{"formula": "Fe3CoPtNi7", "sg": "Pmmm", "case": "+1% biaxial strain in the (001) plane", "xc": "DFT (PBEsol)", "DOS within ~0.4 eV of EF [states/eV per atom]": 0.854, "spin polarization around the Fermi energy [%]": -55.49, "maximum atom-resolved spin moment [μ_B]": 2.899, "strain energy [meV per atom]": 1.860, "mean in-plane stress (negative in compression) [GPa]": 2.635}